Calculated properties

When tetragonal Nb₅Ge₃ in I4/mcm (at the r2SCAN equilibrium geometry) is calculated with LAK, the ρλ along the a axis at constant λ is 21.2 ×10⁻¹⁶ Ω m², the ρλ along the c axis at constant λ is 28.2 ×10⁻¹⁶ Ω m² and the ρ0λ from the directionally averaged conductivity in the constant-mean-free-path approximation is 23.1 ×10⁻¹⁶ Ω m².

We ran RPBE//r²SCAN+rVV10 on the reaction O-SiMe3* + OH → O-SiMe2(OH)* + Me (ligand's substitution by a radical; following O-H* + SiMe3(NMe2) → O-SiMe3* + HNMe2; the grafted Si is bonded to one O of the surface) on α-cristobalite SiO₂(101) with 4.9 single Si-OH groups per nm² (surface cell area 1.63 nm²) (remark: not checked against measurements; other bonds change too) and found that its reaction energy ΔE, separated reactants → separated products is -1.68 eV, its ΔE_rxn from the separated reactants to the adsorbed products, prior to desorption is -1.68 eV and its desorption energy of the gas-phase product is 0.00 eV.

When an In atom (bonded to 5 O; 3.62 Å from the defect) at an O vacancy holding one H (charge +1; as H on metal; the missing O was bonded to 2 In, 1 Ga and 1 Zn; nearest metals In at 1.8 Å, Zn at 2.2 Å, Ga at 2.2 Å, In at 2.5 Å and Zn at 3.4 Å) in non-crystalline In–Ga–Zn oxide with [In]:[Ga]:[Zn] = 1:3:6 is calculated with HSE06 on r²SCAN geometries (remark: such values missed their lab check, which had only other elements; a learned potential made the glass; includes a lasting rearrangement of the glass), the C_Q(¹¹⁵In) is 281 MHz.

We ran harmonic transition-state theory on r²SCAN+rVV10//rev-vdW-DF2 on the reaction hfac* + CH3OH* → Hhfac* + CH3O* on Rh(111) (Hhfac: hexafluoroacetylacetone (enol), hfac: hexafluoroacetylacetonate) (remark: the same calculation in rev-vdW-DF2 missed its lab check on barriers; no saddle was found on the path; the slab's lower magnetic state isn't used) and found that its log10 of the backward rate constant in site⁻¹ s⁻¹ at 300 °C and unit coverages is 11.3.

We ran B2GP-PLYP-D3(BJ)//ωB97X-D3(BJ) on gaseous SOBr (name: bromooxosulfur) (remark: not checked against measurements) and found that its vertical IP is 9.45 eV, its AIE is 9.34 eV and its EA_vert is 1.57 eV.

We ran LAK + Boltzmann transport with a constant mean free path on cubic In₃S₄ in Fd3̄m (at the r2SCAN equilibrium geometry) (remark: the same calculation in r2SCAN missed its lab check) and found that its low-field Hall coefficient R0 at T = 295 K is -9.02 ×10⁻¹⁰ m³/C.

When As on Zr's site in monoclinic ZrO2 in P21/c (charge -1) is calculated with GGA-PBEsol, the minimum principal value of the onsite force-constant tensor Φii of the arsenic atom is 15.4 eV/Å², the intermediate principal value of the onsite force-constant tensor Φii of the arsenic atom is 17.3 eV/Å² and the on-site force constant of As along the stiffest direction is 20.5 eV/Å².

When a Si atom (bonded to H and 3 Cl) of intact adsorbed SiHCl3 on bare C54-TiSi2(001) (coverage 0.64 per nm²) is calculated with r²SCAN ΔSCF on r²SCAN+rVV10 geometries (remark: its lab check passed, but had no case like this; the thin slab distorts; the surface is metastable, as it has a lower form; at best metastable, as a reacted form is lower), the Fermi-referenced Si 2p3/2 XPS binding energy calibrated to a single measured peak is 103.24 eV, the silicon 2p3/2 core-electron binding energy shift (ΔCEBE) from the same level in the substrate is 4.27 eV, the Si 2p3/2 core-level shift excluding final-state screening, relative to the same line of the substrate is 3.89 eV and the final-state (screening) contribution to the Si 2p3/2 binding energy shift from the substrate line is 0.38 eV.

When the gas-phase reaction SiHBr3 → SiBr3 + H is calculated with a collision-limit estimate on ωB97M-V//PBE0-D3(BJ) with Lindemann falloff (remark: not checked against measurements), the upper-limit log10 k (k in s⁻¹) at 300 °C with 100 Pa of N₂ as bath gas is -18.0.

When interstitial H in 3C-SiC in F-43m (3C polytype, charge 0, spin 1/2, about Cs symmetry, nucleus: Si with 1 H at 1.66 Å and 3 C at 1.82 Å, with the most spin) is calculated with DD-PBE0 on HSE06 geometries (remark: this charge is never the stable one; the cell is far too small for this state; the isotropic part lacks core polarization), the ²⁹Si Fermi contact term is -39.2 MHz and the anisotropic ²⁹Si hyperfine constant b (A∥ = a + 2b) is -18.4 MHz.

When the gas-phase reaction Hf(CH3O)3Cp + Si(NH2)4 → Hf(NHSi(NH2)3)(CH3O)3 + CpH (second reactant: a molecular model of an amino group; surface modeled: silicon nitride) is calculated with ωB97M-V//ωB97X-D3(BJ) (remark: not checked against measurements; the new group bends back onto the metal, which a surface may not allow), the molar reaction enthalpy ΔrH at T = 298 K is 28.7 kJ/mol, the ΔG of reaction at 100 °C and 1 bar is 26.7 kJ/mol, the ΔG of reaction at 200 °C and 1 bar is 26.9 kJ/mol, the ΔG of reaction at 300 °C and 1 bar is 27.3 kJ/mol and the ΔG of reaction at 400 °C and 1 bar is 27.8 kJ/mol.

When a surface Ru atom (bonded to 9 Ru, and to N and Ti of the adsorbate; 0.1 Å above the adsorbate-free surface's top heavy atom; one of 2 alike) beside the adsorbed product of the step Ti(NMe2)4 → Ti(NMe2)3* + NMe2* on pristine Ru(0001) (adsorbed at an areal density of 0.99/nm²) is calculated with PBEsol ΔSCF on r²SCAN+rVV10 geometries (remark: its lab check passed, but had no case like this; the product may have lower forms), the Fermi-referenced Ru 3d5/2 XPS binding energy calibrated to a single measured peak is 279.86 eV and the ruthenium 3d5/2 core-electron binding energy shift (ΔCEBE) from the same level in the substrate is -0.14 eV.